{"compound": "orthorhombic W2Co2Ni3", "space_group": "Cmmm", "system": "↑↑ spin arrangement", "method": "r2SCAN", "magnetic moment per atom [μ_B/atom]": 0.78}
{"compound": "monoclinic ordered CrTa0.5Nb0.5C2", "space_group": "P2/m", "method": "r2SCAN", "magnetic moment per atom [μ_B/atom]": 0.57}
{"compound": "trigonal TaNb2MoCo8", "space_group": "P3m1", "method": "HSE06", "magnetic moment per atom [μ_B/atom]": 1.61}
{"compound": "tetragonal CoCu3", "space_group": "P4/nmm", "method": "PBEsol", "magnetic moment per atom [μ_B/atom]": 0.37}
{"compound": "NdMgPO", "space_group": "R-3m", "method": "TASK", "magnetic moment per atom [μ_B/atom]": 0.75}
{"compound": "SmRhP", "space_group": "I41md", "method": "PBEsol", "magnetic moment per atom [μ_B/atom]": 1.83}
{"compound": "tetragonal Ba2Fe2O5", "space_group": "P4/mmm", "system": "↑↑ spin arrangement", "method": "MS-PBEl", "magnetic moment per atom [μ_B/atom]": 0.92}
{"compound": "PbVS3", "space_group": "Cmc21", "system": "spins ferromagnetic", "method": "PBEsol+SOC", "magnetic moment per atom [μ_B/atom]": 0.19}
{"compound": "MnCoNi14", "space_group": "Amm2", "system": "-3.6% uniaxial strain along [010]", "method": "PBEsol", "magnetic moment per atom [μ_B/atom]": 0.81}
{"compound": "cubic Nb7Co", "space_group": "Im-3m", "method": "r2SCAN+rVV10", "magnetic moment per atom [μ_B/atom]": 0.07}
{"compound": "tetragonal Pt3Ni5", "space_group": "P4/mmm", "method": "PBEsol", "magnetic moment per atom [μ_B/atom]": 0.54}
{"compound": "cubic CoPd", "space_group": "Pm-3m", "method": "AM05", "magnetic moment per atom [μ_B/atom]": 1.11, "measured": "CoPd (Fm-3m): saturation moment per atom 1.16 μB (extrapolated to 0 K and infinite field, magnetic induction)"}